quartz (SiO2) (space group P3221, No. 154), P_Si–C_O complex, charge 0, spin 1/2, about C1 symmetry, nucleus: O with 1 P at 1.57 Å and 1 Si at 1.64 Å, 2.65 Å from the atom with the most spin
functional: DD-PBE0 on HSE06 geometries
¹⁷O isotropic hyperfine coupling constant: -28.2 MHz
anisotropic ¹⁷O hyperfine coupling constant b (A∥ = a + 2b): -5.79 MHz
¹⁷O NQCC: -7.39 MHz
N↑ − N↓ in the atom's Voronoi cell: 0.034 electrons

baddeleyite-type HfO2, Mn_Hf, charge 0, spin 3/2, about C1 symmetry, nucleus: O with 1 Mn at 2.05 Å and 3 Hf at 2.16 to 2.27 Å, 2.05 Å from the atom with the most spin
functional: r²SCAN on HSE06 geometries
remark: in a test radical the isotropic part was over 25% off the all-electron value
¹⁷O isotropic hyperfine coupling constant: -1.24 MHz
anisotropic ¹⁷O hyperfine coupling constant b (A∥ = a + 2b): 1.67 MHz